Calculated properties

When InBAlN3 in P21 (-2.4% uniaxial strain along [010]) is calculated with DFT (PBEsol), the E$_{strain}$ is 5.589 meV per atom and the uniaxial stress (tension positive) is -7.269 GPa.
We ran PET-OMat-S (machine-learned potential) on monoclinic WNbZr$_{2}$C$_{4}$ in C2/m, No. 12 (+2.4% uniaxial strain along [100], other dimensions held) and found that its E$_{strain}$ is 9.827 meV per atom and its uniaxial stress (tension positive) is 10.95 GPa.